First-principles data

Calculations on Nb2TaP3 (space group I41md, #109) with MACE-MPA-0 (machine-learned potential) (remark: without LO-TO splitting) yield a highest optical phonon frequency at Γ of 301 1/cm.